Simulation summary

[r²SCAN] Pd6TaTe in #123, Fe on the Pd site (Fe_Pd) (next to 8 Pd and 4 Ta), sublattice concentration 1/24: substitution energy = 0.72 eV